| compound | system | functional | remark | transition level above valence band of Si (+1/-1) [eV] |
|---|---|---|---|---|
| interstitial copper close to the interface of SiO$_{2}$ with the (001) face of silicon (model 2) | 2.7 Å into the Si from interface 1, bonded to 1 O + 6 Si at charge +1, bonded to 1 O + 1 Si at charge -1 | HISS | one site in one model; includes a wider rearrangement of the stack; its depth differs with its charge | 1.12 |